Calculated properties

Crystal	Space group	Case	Functional	Remark	Result
4H-SiC	P63mc	F on C's site next to Si on C's site, 4H polytype, charge -1, C1 symmetry	PBEsol at r2SCAN's lattice	the structure may be metastable in r2SCAN	F–Si bond length at the defect 1.630 angstrom
a bilayer of H-WSTe (S-W-Te from the bottom) in AbA CbC stacking	-	sites lettered from the bottom, anions in capitals	rev-vdW-DF2 with spin-orbit coupling	not checked against measurements; rough, as the gap is nearly or fully closed	VB maximum position w.r.t. the vacuum above the slab (at 0.03 of the Γ→K segment) -3.374 eV; layer 1 character of the valence-band maximum (bottom layer = 1) 97 %; layer 2 character of the valence-band maximum (bottom layer = 1) 3 %; E_CBM at wave vector 0.56 × ΓK w.r.t. the vacuum above the top surface -3.335 eV; proportion of the conduction-band-edge state localised in layer 1 from the bottom 4 %; proportion of the conduction-band-edge state localised in layer 2 from the bottom 96 %
bare Cu2O(111)	-	C atom (in C5HF6O2; bonded to H and 2 C) of reacted hexafluoroacetylacetone (enol) (split into C5HF6O2 (on Cu) and H (on O)), coverage 0.81 per nm²	PBEsol ΔSCF on r2SCAN+rVV10 geometries	its lab check passed, but had no case like this; another termination may be more stable; the surface is metastable, as it has a lower form; includes a rearrangement of the slab; other products may be lower; less sure, as electrons probably drifted into a level that the hole pulls down	C 1s BE (vs. E_vac of the adsorbate-free surface, one-point calibration to experiment) 289.75 eV
amorphous In-Ga-Zn oxide (In:Ga:Zn = 1:2:1)	-	In atom (bonded to 5 O; 3.64 Å from the defect) at an O vacancy holding one H (charge +1; as H on metal; the missing O was bonded to 2 Ga and 1 Zn; nearest metals Ga at 1.6 Å, Zn at 2.6 Å, Ga at 2.7 Å, Ga at 2.9 Å and Ga at 3.1 Å)	HSE06 on r2SCAN geometries	such values missed their lab check, which had only other elements; a learned potential made the glass	C_Q(¹¹⁵In) -116 MHz